Calculated properties

compound	space group	lab value	theory	result
K2HgTiS4	I-4	-	r²SCAN+rVV10 shifted to the HSE06 gap	n$_{o}$(589 nm) 2.68; refractive index n$_{c}$ at 589 nm 2.92
monoclinic Nb$_{4}$Li$_{2}$O$_{11}$	C2/c	-	r²SCAN shifted to the HSE06 gap	refractive index n$_{a}$ at 589 nm 2.26; refractive index n along [010] at λ = 589 nm 2.30; RI (λ = 589 nm, ⊥ ab plane) 2.37
Sm5Nb2O12	C2/m	-	r²SCAN shifted to the HSE06 gap	refractive index n along [010] at λ = 589 nm 1.36; refractive index n$_{c}$ at 589 nm 1.63; refractive index n at 589 nm for polarisation normal to (100) 2.16
YInSe2	R3m	-	r²SCAN+rVV10 shifted to the HSE06 gap	n$_{o}$(589 nm) 3.35; refractive index n$_{c}$ at 589 nm 3.73
HP-bismuth trioxide	-	Bi2O3 (P21/c): refractive index 2.45 (at 589 nm), refractive index 2.48 (at 580 nm)	r²SCAN shifted to the HSE06 gap	n$_{o}$(589 nm) 2.61; refractive index n$_{c}$ at 589 nm 2.65
Li3DyEr2Te6	C2/m	-	r²SCAN+rVV10 shifted to the HSE06 gap	RI (λ = 589 nm, ⊥ ab plane) 2.95; refractive index n along [010] at λ = 589 nm 3.21; refractive index n$_{a}$ at 589 nm 3.21
monoclinic KH$_{2}$PO$_{4}$ (monopotassium phosphate)	P2/c	KH2PO4 (I-42d): refractive index 1.507 (single crystal, at 589 nm, in the basal plane)	r²SCAN shifted to the HSE06 gap	refractive index at 589 nm for light polarized at 61° to a 1.48; refractive index n along [010] at λ = 589 nm 1.49; principal index of refraction at λ = 589 nm with vibration direction 15° from c 1.54
K2HfSeS2	Cmcm	-	r²SCAN+rVV10 shifted to the HSE06 gap	refractive index n$_{a}$ at 589 nm 2.17; refractive index n along [010] at λ = 589 nm 2.27; refractive index n$_{c}$ at 589 nm 2.41
Bi2MgHfO6	P21/c	-	r²SCAN shifted to the HSE06 gap with spin–orbit coupling	refractive index n along [010] at λ = 589 nm 2.48; 589 nm index of refraction with vibration direction nearly normal to (001) 2.52; refractive index at 589 nm for light polarized at 3° to a 2.56
C6H9N15O4	P-1	-	r²SCAN+rVV10 shifted to the HSE06 gap	refractive index at 589 nm for light polarized at 32° to a 1.63; principal index of refraction at λ = 589 nm with vibration direction 48° from c 2.06; refractive index n at 24° from [010] (λ = 589 nm) 2.07
orthorhombic Bi$_{3}$ScBa$_{3}$	Cmce	-	r²SCAN+rVV10 shifted to the HSE06 gap	refractive index n$_{a}$ at 589 nm 3.51; refractive index n along [010] at λ = 589 nm 3.94; refractive index n$_{c}$ at 589 nm 3.56
orthorhombic Ba$_{2}$KBr$_{5}$	Immm	-	r²SCAN+rVV10 shifted to the HSE06 gap	refractive index n$_{a}$ at 589 nm 1.76; refractive index n along [010] at λ = 589 nm 1.78; refractive index n$_{c}$ at 589 nm 1.80
orthorhombic MgBaHF$_{3}$	Cmcm	-	r²SCAN shifted to the HSE06 gap	refractive index n$_{a}$ at 589 nm 1.59; refractive index n along [010] at λ = 589 nm 1.57; refractive index n$_{c}$ at 589 nm 1.62
monoclinic C$_{14}$H$_{8}$N$_{2}$	P2$_{1}$/c	-	r²SCAN+rVV10 shifted to the HSE06 gap	refractive index at 589 nm for light polarized at 15° to a 1.64; refractive index n along [010] at λ = 589 nm 2.39; principal index of refraction at λ = 589 nm with vibration direction 18° from c 2.73
monoclinic Fe$_{2}$Sr$_{2}$As$_{2}$N	C2/m	-	r²SCAN shifted to the HSE06 gap	principal index of refraction at λ = 589 nm with vibration direction 4° from c 3.27; refractive index n along [010] at λ = 589 nm 3.91; RI at 589 nm (almost normal to the bc plane) 4.48
monoclinic C$_{10}$H$_{10}$O$_{6}$	C2/c	-	r²SCAN+rVV10 shifted to the HSE06 gap	principal index of refraction at λ = 589 nm with vibration direction 29° from c 1.51; refractive index n along [010] at λ = 589 nm 1.97; refractive index at 589 nm for light polarized at 30° to a 2.03
Sr2Zn2As3	C2/m	-	r²SCAN shifted to the HSE06 gap	refractive index at 589 nm for light polarized at 60° to a 3.27; principal index of refraction at λ = 589 nm with vibration direction 24° from c 3.58; refractive index n along [010] at λ = 589 nm 3.71
monoclinic SnRh$_{2}$Tl$_{2}$O$_{6}$	C2/m	-	r²SCAN shifted to the HSE06 gap	principal index of refraction at λ = 589 nm with vibration direction 30° from c 2.60; refractive index n along [010] at λ = 589 nm 2.85; refractive index at 589 nm for light polarized at 12° to a 3.10
orthorhombic BeZnS$_{2}$	Pmc2$_{1}$	-	r²SCAN shifted to the HSE06 gap	refractive index n$_{a}$ at 589 nm 2.31; refractive index n along [010] at λ = 589 nm 2.33; refractive index n$_{c}$ at 589 nm 2.34
monoclinic C$_{6}$H$_{9}$GdO$_{9}$	P2$_{1}$	-	r²SCAN+rVV10 shifted to the HSE06 gap	principal index of refraction at λ = 589 nm with vibration direction 24° from c 1.59; refractive index n along [010] at λ = 589 nm 1.60; refractive index at 589 nm for light polarized at 51° to a 1.63
tetragonal GaInZnTe$_{4}$	I$\bar{4}$	-	r²SCAN+rVV10 shifted to the HSE06 gap	n$_{o}$(589 nm) 3.60; refractive index n$_{c}$ at 589 nm 3.47
monoclinic Cd$_{3}$AgCl$_{8}$	C2/m	-	r²SCAN+rVV10 shifted to the HSE06 gap	RI at 589 nm (almost normal to the bc plane) 1.70; principal index of refraction at λ = 589 nm with vibration direction 4° from c 1.82; refractive index n along [010] at λ = 589 nm 1.97
trigonal PuCe$_{2}$O$_{6}$	P$\bar{3}$m1	-	r²SCAN shifted to the HSE06 gap	n$_{o}$(589 nm) 2.55; refractive index n$_{c}$ at 589 nm 2.60
monoclinic Be$_{2}$Li$_{2}$S$_{3}$	C2/c	-	r²SCAN shifted to the HSE06 gap	refractive index n$_{c}$ at 589 nm 2.19; refractive index n along [010] at λ = 589 nm 2.19; refractive index n at 589 nm for polarisation normal to (100) 2.21